crystal	space group	method	remark	energy of formation [eV per atom]	experimental value
NaBaGaF6	P312	PET-MAD-S 1.6 (machine-learned potential)	-	-3.4	-
BaZrTe3	P6_3/mmc	optB86b-vdW	doubtful: it includes the strain energy of another functional's geometry	-1.2	-
MgCd2Zn2Te5	R3m	PBE+D3(BJ)	-	-0.5	-
CrReS6	P4/m	GGA-PBEsol	-	-0.2	-
Fe2CoNi	P2/m	GGA-PBE	-	0.0	-
Ga2AlP2Sb	P3m1	GGA-PBEsol	-	-0.3	-
NbW3S4Se4	P3m1	PBE+D3(BJ)	-	-0.8	-
NbMo3S7Se	P3m1	PBE+D3(BJ)	-	-1.0	-
TiCr3O6	R3	r²SCAN	doubtful	-2.6	-
Zr2GeSiO8	Cmm2	r²SCAN	doubtful: it includes the strain energy of another functional's geometry	-2.9	-
Ca3ZrCAs2	P-6m2	PW91	doubtful: it includes the strain energy of another functional's geometry	-0.6	-
PbSi2N4	Cc	GGA-PBE	-	-0.1	-
AuAg	P-6m2	GGA-PBE	-	0.0	Ag0.5Au0.5 (alloy, Fm-3m): formation enthalpy = -0.95 kcal/mol, or -0.0412 eV/atom (solid solution)
ScTlTe2	I4/mcm	GGA-PBEsol	-	-0.7	-
3C-AlN	-	rVV10	-	-1.5	AlN (P63mc): formation enthalpy = -1.64 eV/atom (single crystal, 298.15 K, oxygen combustion calorimetry)
WGe3O8	C2	r²SCAN	doubtful: it includes the strain energy of another functional's geometry	-1.7	-
Pd4GeSi	P-6m2	r²SCAN	-	-0.4	-
ZrTaGe2Si2	C2	GGA-PBE	-	-0.4	-
HfZrCN	R3m	SCAN	doubtful: it includes the strain energy of another functional's geometry	-1.6	-
YAlO3	R32	LDA	-	-3.5	YAlO3 (perovskite, Pnma): formation enthalpy = -1813.4 kJ/mol (298 K)
PtNiSi	F-43m	PET-OMat-S (machine-learned potential)	-	-0.2	-
HfTi4S5Se5	P3m1	r²SCAN	doubtful: it includes the strain energy of another functional's geometry	-1.4	-
InAl2AsBi2	Cm	LDA	-	-0.1	-
Co2NiSi6	Immm	optB88-vdW	-	-0.4	-
GaB3As4	R3m	GGA-PBEsol	-	0.0	-
W5Co3Pt2	P4/mmm	MACE-MPA-0 (machine-learned potential)	-	0.0	-
BaCaZr2O6	P4/mmm	SevenNet-l3i5 (machine-learned potential)	-	-3.1	-
Li8TiO6	P6_3cm	MACE-MPA-0+D3(BJ) (machine-learned potential)	-	-2.4	-
Fe3WSb4	P2/m	SCAN	doubtful: it includes the strain energy of another functional's geometry	0.2	-
BaCoCrF7	C2/c	PBE+U	-	-3.2	-
B20 RuSi	-	GGA-PBEsol	-	-0.7	RuSi (phase not stated): formation enthalpy = -84.5 kJ/mol (298 K)
Ca2SnSb	Amm2	LDA	-	-0.8	-